Simulation summary

Calculations on Al substituting for Ge in Ti2Co3Ge [P63/mmc] (1 in 6) with GGA-PBEsol yield a substitution energy of 0.5 eV.

With rVV10, we obtain for the point defect In_Ti (site 1 of 2) in NbTi2SnS8 [C2] (1/8 substitution) a substitution energy of 2.9 eV.

With HSE, we obtain for Si substituting for P in Cu3PSe4 [I-42m] (1 in 4) (remark: doubtful: it includes the strain energy of another functional's geometry) a substitution energy of -0.9 eV.

With PET-OMat-S (machine-learned potential), we obtain for Co substituting for Pt (8-fold site) in Pt2AuZn7 [P3m1] (1 in 6) a substitution energy of 2.0 eV.

Calculations on Sc substituting for Y in Y2Pd9Te [P4/mmm] (1 in 4) with HSE (remark: doubtful: it includes the strain energy of another functional's geometry) yield a substitution energy of 0.1 eV.

Calculations on Sc substituting for Mo in TaWMo2Se8 [Imm2] (1 in 4) with r2SCAN+D3(BJ) yield a substitution energy of -0.3 eV.

With GGA-PBEsol, we obtain for the point defect F_S in niobium(II) sulfide [P-3m1] (1/18 substitution) a substitution energy of -0.1 eV.

With r2SCAN+SOC, we obtain for the point defect Cl_Br (site 2 of 2) in Tl2InBiBr6 [R3] (1/18 substitution) a substitution energy of -0.2 eV.

With r2SCAN+SOC, we obtain for the point defect Nb_Ta in a sheet of tantalum(IV) selenide (1/12 substitution) (remark: doubtful: it includes the strain energy of another functional's geometry) a substitution energy of -0.3 eV.

Calculations on In substituting for Al (10-fold site) in NiAl2 [I4/mmm] (1 in 20) with GGA-PBEsol yield a substitution energy of 0.7 eV.

Calculations on the point defect In_Ge in CaNiGe [P4/nmm] (1/8 substitution) with LDA (remark: doubtful: it includes the strain energy of another functional's geometry) yield a substitution energy of 0.6 eV.

With BEEF-vdW, we obtain for the point defect Re_Mo in MoNi2Si3 [R3m] (1/4 substitution) (remark: doubtful: it includes the strain energy of another functional's geometry) a substitution energy of 0.6 eV.

Calculations on the point defect Sb_Mg in magnesium dioxide [Pa-3] (1/16 substitution) with r²SCAN (remark: doubtful) yield a substitution energy of 7.6 eV.

With r²SCAN, we obtain for the point defect Hf_Ta (3-fold site) in Ta3AlC2 MAX phase (1/24 substitution) a substitution energy of -0.4 eV.

With GGA-PBEsol, we obtain for Si substituting for Ga (10-fold site) in La3Ga3Al8 [Immm] (1 in 9) a substitution energy of 0.3 eV.

With AM05, we obtain for the point defect Pt_Ga in gallium(III) antimonide (1/16 substitution) (remark: doubtful: it includes the strain energy of another functional's geometry) a substitution energy of 0.4 eV.

Calculations on Se substituting for O (site 1 of 3) in Sr2SnO4 [P42/ncm] (1 in 16) with GGA-PBEsol yield a substitution energy of 4.7 eV.

Calculations on the point defect Co_Ni in LaIr3Ni2 [P6/mmm] (1/12 substitution) with r2SCAN+rVV10 yield a substitution energy of 0.5 eV.

Calculations on the point defect Se_P (next to 4 In) in In2AlN2P [Pm] (1/4 substitution) with r²SCAN yield a substitution energy of 0.0 eV.

With PET-OMat-S (machine-learned potential), we obtain for Sc substituting for Hf (site 2 of 2) in Hf3TaRu4 [P4/mmm] (1 in 12) a substitution energy of -0.2 eV.

Calculations on the point defect Si_P in InGaPSb [P3m1] (1/9 substitution) with HSE yield a substitution energy of 1.6 eV.

With LDA, we obtain for the point defect Cd_In in β-indium(II) selenide (1/16 substitution) (remark: doubtful: it includes the strain energy of another functional's geometry) a substitution energy of 0.7 eV.

Calculations on the point defect P_C (site 2 of 2) in Si8C7Ge [F-43m] (1/28 substitution) with r2SCAN+D3(BJ) (remark: doubtful) yield a substitution energy of 0.8 eV.

Calculations on Ge substituting for Sb in Ti2PSb [P63/mmc] (1 in 8) with GGA-PBEsol yield a substitution energy of 0.4 eV.

Calculations on the point defect Sb_Sn in Ca3ZnAl3Sn2 [P31m] (1/12 substitution) with r²SCAN yield a substitution energy of -0.6 eV.

Calculations on the point defect Sc_Ca in CaMgNiGe2 [I-4m2] (1/5 substitution) with r2SCAN+SOC yield a substitution energy of -0.1 eV.

With optPBE-vdW, we obtain for Ta substituting for Hf in HfMn4In [F-43m] (1 in 4) (remark: doubtful: it includes the strain energy of another functional's geometry) a substitution energy of 0.6 eV.

With HSE, we obtain for the point defect Cd_In (site 3 of 5) in In5Al2P7 [P1] (1/10 substitution) a substitution energy of 1.4 eV.

Calculations on the point defect Ge_Ga (site 3 of 4) in Ga4TeSe3 [Pmn21] (1/16 substitution) with HSE06+D3(BJ) yield a substitution energy of 1.9 eV.

With PET-OMAD-S (machine-learned potential), we obtain for the point defect P_Se in Y2TeSe [R3m] (1/7 substitution) a substitution energy of 0.1 eV.

Calculations on S substituting for N (site 2 of 2) in Ta2WCN2 [P1] (1 in 12) with HSE yield a substitution energy of 3.5 eV.

With HSE, we obtain for the point defect Cd_Al in YAlN2 [P-4m2] (1/8 substitution) (remark: doubtful: it includes the strain energy of another functional's geometry) a substitution energy of 4.0 eV.